First-principles data

* TaAs (I41md), W substituting for As, 10% W: PBEsol theoretical electronic gap between occupied and empty levels 0.000 eV
* sulphotsumoite (Bi₃Te₂S), chromium-for-bismuth substitution (CrBi) (next to 3 Bi), substitution level 1/18: HSE06+D3(BJ) (remark: doubtful: the moment doesn't fit the electron count, so bands are partly filled on this k-mesh) theoretical electronic gap between occupied and empty levels 0.000 eV, net spin magnetic moment per cell 3.497 μ_B, maximum atom-resolved spin moment 3.925 μ_B
* In4AlN5 (R3m), O substituting for N (site 5 of 5), 1 in 15: r²SCAN theoretical electronic gap between occupied and empty levels 0.000 eV
* GeSiN₂O (Pmm2), neutral vacant germanium site (VGe), calculated in a cell of 40 atoms: DD-r2SCANH theoretical electronic gap between occupied and empty levels 3.837 eV, net spin magnetic moment per cell 4 μ_B, maximum atom-resolved spin moment 0.811 μ_B